| Compound | Symmetry | Theory | Bulk modulus K [GPa] |
|---|---|---|---|
| monoclinic Ba3Mg2As4 | #12 | PET-OMat-S (machine-learned potential) | 37 |
| cubic Fe7InC2 | #225 | SevenNet-l3i5 (machine-learned potential) | 250 |
| cubic Co6BPb2 | #225 | MACE-MPA-0 (machine-learned potential) | 157 |
| hexagonal TiNbGe | #189 | MACE-MPA-0 (machine-learned potential) | 184 |
| monoclinic Y2NiSi2 | #12 | PET-OMat-S (machine-learned potential) | 97 |
| triclinic TiMo2W3PtAl | #1 | HSE | 260 |
| Cd3Zn2Te4Se | Cm | r²SCAN | 45 |
| monoclinic AgSi2Bi2As | #9 | PET-OMAD-S (machine-learned potential) | 45 |